OH-terminated α-cristobalite SiO2(101) bearing 4.9 single Si–OH groups per square nanometer, O atom (in H3OSi; bonded to H and Si; accepting an H bond from O, donating an H bond to O) of the adsorbed product of the step O-SiH2I* + H2O → O-SiH2(OH)* + HI (earlier: SiH2I2 binds at O-H and loses I as HI), adsorbate coverage of 0.61 per nm² / r²SCAN+rVV10 (remark: the product may have lower forms) / oxygen–hydrogen bond length: 0.97 Å / oxygen–silicon bond length: 1.64 Å / H···A hydrogen-bond length (accepted from O): 1.81 Å / H-to-acceptor separation in the H bond donated to oxygen: 1.97 Å / height z (z = 0 at the top heavy atom of the adsorbate-free surface): 1.1 Å
a-Al2O3 functionalized with OH at 7.2 groups/nm², surface O atom (bonded to H and Al, and to Ga of the adsorbate; level with the adsorbate-free surface's top heavy atom) beside intact adsorbed GaMe3, adsorbate coverage of 0.90 per nm² / r²SCAN+rVV10 (remark: one small patch, and a learned potential made the glass; the surface is metastable, as it has a lower form; a bond of the surface opens) / oxygen–hydrogen bond length: 0.96 Å / oxygen–aluminum bond length: 1.78 Å / distance from surface O to the bonded Ga atom of the adsorbate: 2.06 Å